Calculated properties

PBE+D3(BJ) run on MoSe4W (#164), uniaxially strained by -1.2% along [11-20] (remark: doubtful) finished: CBM effective mass = 0.51 mₑ
AM05 run on yttrium tantalate (#14) finished: CBM effective mass = 0.64 mₑ
PBE+D3(BJ) run on STeW (#8) (remark: doubtful) finished: CBM effective mass = 0.54 mₑ
LAK run on β-tin selenide (#63), (010) biaxial strain, ε = -0.75% finished: CBM effective mass = 0.21 mₑ
BLYP+D3 run on MgO4Zn3 (#25), (001) biaxial strain, ε = -1.5% finished: CBM effective mass = 0.22 mₑ
DFT-LDA run on CdMgSe2 (Cm) finished: CBM effective mass = 0.11 mₑ
GGA-PBE run on CsNaH2 (R-3m) finished: CBM effective mass = 0.51 mₑ
GGA-PBE run on B3NP2 (#156) (remark: doubtful) finished: CBM effective mass = 0.43 mₑ
DFT-LDA run on Hf2S6Zr (#12), (001) biaxial strain, ε = +1% (remark: doubtful) finished: CBM effective mass = 0.59 mₑ
GGA-PBE run on MoO12W3 (#75) (remark: doubtful) finished: CBM effective mass = 0.24 mₑ
r²SCAN run on BaMgO7Te2 (#40), uniaxially strained by -1.5% along [100] finished: CBM effective mass = 1.01 mₑ
PBE+D3 run on AgAl5Se8 (#216) finished: CBM effective mass = 0.09 mₑ
GLLB-SC run on O8SiSn3 (#65), uniaxially strained by +1% along [001] finished: CBM effective mass = 0.26 mₑ
GGA-PBEsol run on Hf2ZrTiO8 (P2), +0.8% uniaxial strain along [001] finished: CBM effective mass = 0.83 mₑ
WC run on CdCl4Sn (#12) finished: CBM effective mass = 0.64 mₑ
GLLB-SC run on MgO8Sc4Zn (#216), uniaxially strained by +1.2% along [001] finished: CBM effective mass = 0.57 mₑ
GGA-PBEsol run on O4SiSn (#186) finished: CBM effective mass = 0.48 mₑ
GGA-PBEsol run on zinc tetraphosphide (#14), cell parameters taken from CdP4 finished: CBM effective mass = 0.42 mₑ
GGA-PBE run on germanium diselenide (#43) finished: CBM effective mass = 0.29 mₑ
PBE+U run on sodium bismuth titanate (#99) (remark: doubtful) finished: CBM effective mass = 1.02 mₑ
GGA-PBE run on O9Pb3Ti2Zr (#99), (001) biaxial strain, ε = -0.75% finished: CBM effective mass = 0.98 mₑ
DFT-LDA run on CdS6Sn5 (#6), (010) biaxial strain, ε = +0.75% finished: CBM effective mass = 0.34 mₑ
GGA-PBEsol run on HfGeTiO6 (Imm2) finished: CBM effective mass = 0.59 mₑ
DFT-LDA run on In5ScN6 (P31m), on the lattice of In5AlN6 finished: CBM effective mass = 0.14 mₑ
GGA-PBEsol run on ScBN2 (P3m1), on the lattice of InBN2 (remark: doubtful) finished: CBM effective mass = 1.17 mₑ
GFN1-xTB (tight binding) run on GeSi9 (#160), (0001) biaxial strain, ε = +1.5% finished: CBM effective mass = 0.37 mₑ
GGA-PBE run on Hf2LiO6Sb (#121), under 8 GPa finished: CBM effective mass = 0.46 mₑ
r²SCAN run on HgZn3S2Se2 (Pmm2) finished: CBM effective mass = 0.12 mₑ
DFT-LDA run on yttrium chloride, sheet finished: CBM effective mass = 1.47 mₑ
GGA-PBEsol run on Al4GaSb5 (#44), uniaxially strained by -1% along [010] finished: CBM effective mass = 0.17 mₑ
DFT-LDA run on CdI3Rb (#186) finished: CBM effective mass = 0.50 mₑ
rev-vdW-DF2 run on senarmontite (antimony trioxide), (001) biaxial strain, ε = +1% finished: CBM effective mass = 0.57 mₑ